Ca7CuNi12O32 (Cm, monoclinic) was studied in r2SCAN+U, where its mean atomic volume equals 11 Å³ per atom.
Al2S6Zn3 (C2, monoclinic) was studied in HSE06 hybrid DFT, where its mean atomic volume equals 21 Å³ per atom.
CdMg2Se2Te (Cmc21, orthorhombic) was studied in HSE06 hybrid DFT, where its calculated VBM–CBM gap equals 2.8 eV.
Lu11O48Y12Zr (P1, triclinic) was studied in r2SCAN meta-GGA, where its calculated VBM–CBM gap equals 1.9 eV.
Within r2SCAN meta-GGA, AuErGe (0001) (P63mc, hexagonal) is found to have a surface formation energy of 1.4 J/m².
Within r2SCAN meta-GGA, AlNiRh (P-3m1, trigonal) is found to have an E_form of -0.7 eV per atom.
Within r2SCAN meta-GGA, MgZn2-type Tc2Zr (10-10) is found to have a surface formation energy of 2.6 J/m².
δ′-O3SiSr was studied in r2SCAN meta-GGA, where its magnetic moment per atom equals 0.0 μB/atom.